Computed values

formula & space group & case & theory & remark & result \\
\hline
c-silicon & - & Fe$_{i}$-B$_{Si}$ complex, total magnetic moment 4 μB for q = +1 and 3 μB for q = 0 & HSE & the carrier changes its orbital on the way; such barriers missed their lab check, and real ones can be far lower & Marcus capture barrier (electron capture at charge +1) 2.40 eV; Marcus capture barrier (hole capture at charge 0) 0.00 eV \\
beta-Ga2O3 & C2/m & S on O's site next to a vacancy of Ga, on the Ga site with 4 O neighbours at a mean 1.84 Å and the O site with 3 Ga neighbours at a mean 1.91 Å, net spin 0 μB at charge -1 and 1 μB at charge -2, in a metastable form at charge -1 & HISS & the same atoms are lower as another defect; a lower electronic state was found; one charge is never the lowest (negative U); one vibration describes it poorly; the host also self-traps holes; from an extrapolated curve; such barriers missed their lab check, and real ones can be far lower & Marcus capture barrier (hole capture at charge -2) 0.00 eV \\
4H-silicon carbide & P6$_3$mc & F$_{C}$-C$_{Si}$ complex, at the h site of Si and the k site of C, spin moment 0 μB in charge state +1 and 1 μB in charge state 0 & r²SCAN & may be a broken-symmetry spin state; one vibration describes it poorly; other motions may carry the capture; the carrier moves to other atoms on the way, and a lower barrier may exist; such barriers missed their lab check, and real ones can be far lower & Marcus capture barrier (hole capture at charge 0) 0.34 eV \\
monoclinic hafnium oxide & - & Ta$_{Hf}$-Sn$_{Hf}$ complex, total magnetic moment 1 μB for q = 0 and 0 μB for q = -1 & r²SCAN & one charge is never the lowest (negative U); such barriers missed their lab check, and real ones can be far lower & Marcus capture barrier (electron capture at charge 0) 0.01 eV \\